{"formula": "CGeSi2", "sg": "Cm, #8", "case": "-1.5% biaxial strain in the (001) plane", "xc": "r²SCAN", "density of states within about 0.2 eV of the Fermi level [states/eV per atom]": 0.313}
{"formula": "CoH3Pb", "sg": "Cmcm, #63", "case": "at 2 GPa", "xc": "rVV10", "density of states within about 0.2 eV of the Fermi level [states/eV per atom]": 0.432}
{"formula": "Ge2NiPd", "sg": "Pmn21, #31", "case": "-3% biaxial strain in the (001) plane", "xc": "r²SCAN", "density of states within about 0.2 eV of the Fermi level [states/eV per atom]": 0.330, "energy relative to the unstrained cell [meV/atom]": 19.12, "mean in-plane stress, positive in tension [GPa]": -6.859}
{"formula": "MnP-type FeP", "sg": "Pnma", "xc": "r²SCAN", "density of states within about 0.2 eV of the Fermi level [states/eV per atom]": 0.138, "largest spin moment on one atom [μB]": 1.077, "measured": "ordered moment = 0.41 μB (MnP type, for Fe, double helix)"}
{"formula": "In3NPAs", "sg": "P3m1", "xc": "TPSS", "density of states within about 0.2 eV of the Fermi level [states/eV per atom]": 0.107}
{"formula": "SSb3Se2", "sg": "P-3m1, #164", "xc": "LDA", "remark": "doubtful", "density of states within about 0.2 eV of the Fermi level [states/eV per atom]": 0.452}
{"formula": "TaWCSi", "sg": "C2/m", "case": "+2.4% biaxial strain in the (001) plane, other dimensions held", "xc": "PBE", "density of states within about 0.2 eV of the Fermi level [states/eV per atom]": 0.418}
{"formula": "SSbTh", "sg": "P4/nmm, #129", "xc": "AM05", "remark": "doubtful", "density of states within about 0.2 eV of the Fermi level [states/eV per atom]": 0.436}
{"formula": "Bi2Pt", "sg": "I4/mmm, #139", "case": "+2% biaxial strain in the (001) plane", "xc": "LDA", "density of states within about 0.2 eV of the Fermi level [states/eV per atom]": 0.454}
{"formula": "Ag", "sg": "Fm-3m", "xc": "LDA", "density of states within about 0.2 eV of the Fermi level [states/eV per atom]": 0.256, "mean Fermi velocity [10⁵ m/s]": 14.38}
{"formula": "NaSb", "sg": "Fm-3m, #225", "xc": "AM05", "density of states within about 0.2 eV of the Fermi level [states/eV per atom]": 1.108, "mean Fermi velocity [10⁵ m/s]": 5.047}
{"formula": "TiMoN2", "sg": "P-6m2", "xc": "PBEsol", "density of states within about 0.2 eV of the Fermi level [states/eV per atom]": 0.343, "mean Fermi velocity [10⁵ m/s]": 2.081, "shear modulus (Hill average) [GPa]": 227.3, "Young's modulus (Hill average) [GPa]": 554.9, "elastic constant C11 [GPa]": 614.2, "elastic constant C12 [GPa]": 205.2}
{"formula": "ThCu2Ge2", "sg": "I4/mmm", "xc": "PBEsol", "density of states within about 0.2 eV of the Fermi level [states/eV per atom]": 0.362}
{"formula": "In", "sg": "I4/mmm", "xc": "PW91", "density of states within about 0.2 eV of the Fermi level [states/eV per atom]": 0.469, "mean Fermi velocity [10⁵ m/s]": 14.22}
{"formula": "NbSi2", "sg": "Cmcm, #63", "case": "on the lattice of ZrSi2", "xc": "vdW-DF", "density of states within about 0.2 eV of the Fermi level [states/eV per atom]": 0.500}
{"formula": "CoFe3NiPt", "sg": "P4mm, #99", "xc": "revPBE", "density of states within about 0.2 eV of the Fermi level [states/eV per atom]": 0.907, "spin polarisation near the Fermi level [%]": -63.04, "largest spin moment on one atom [μB]": 2.773}